Computed values

We ran r²SCAN+rVV10 on tetrakis(tert-butoxo)hafnium adsorbed on a full inhibitor layer of acetic acid (bound by AcOH → C2H3O2* + ½ H2; 7.4 per nm²) on bare tungsten(110) (1.48 nm² cell) (remark: not checked against measurements) and found that its E_ads of the molecule (negative = bound) is -0.75 eV. When tetrakis(tert-butoxo)hafnium adsorbed on a full inhibitor layer of (dimethylamino)trimethylsilane (bound by SiMe3(NMe2) + H* → SiC3H9* + C2H7N; 2.8 per nm²) on amorphous SiO2 with 4.1 OH per nm² (1.45 nm² cell) is calculated with r²SCAN+rVV10 (remark: not checked against measurements; one patch of a glass that a learned potential made; the slab has a lower form), the E_ads of the molecule (negative = bound) is -0.82 eV. We ran HSE06-D3(BJ)//r²SCAN+rVV10 on H2 adsorbed on a-Al₂O₃ (7.2 OH/nm²) after the reaction O-H* + Ru(EtCp)2 → O-Ru(EtCp)* + EtCpH (1.11 nm² cell) (remark: not checked against measurements; one patch of a glass that a learned potential made; the adsorbed molecule has a nearly broken bond; the slab has a lower form) and found that its E_ads of the molecule (negative = bound) is -0.19 eV. When tricarbonyl(trimethylenemethane)ruthenium adsorbed on a full inhibitor layer of (dimethylamino)trimethylsilane (bound by SiMe3(NMe2) + H* → SiC3H9* + C2H7N; 2.0 per nm²), less one molecule per cell, on β-Si₃N₄(0001) surface terminated with 6.0 OH nm⁻² and 6.0 NH nm⁻² (1.50 nm² cell) is calculated with rev-vdW-DF2//r²SCAN+rVV10 (remark: not checked against measurements; the slab has a lower form), the E_ads of the molecule (negative = bound) is -0.57 eV. We ran r²SCAN+rVV10 on RuO4 adsorbed on a full inhibitor layer of benzotriazole (bound by benzotriazole → C6H5N3*; 1.9 per nm²), less one molecule per cell, on bare ruthenium(0001) (1.57 nm² cell) (remark: not checked against measurements) and found that its E_ads of the molecule (negative = bound) is -4.45 eV. When H2O adsorbed on a full inhibitor layer of ethanol (bound by EtOH → C2H5O* + ½ H2; 6.7 per nm²) on clean TiN(100) surface (1.78 nm² cell) is calculated with RPBE//r²SCAN+rVV10 (remark: r2SCAN+rVV10 missed its lab check on layers' densities and losses; the reference surface relaxed to a lower form), the E_ads of the molecule (negative = bound) is -0.13 eV.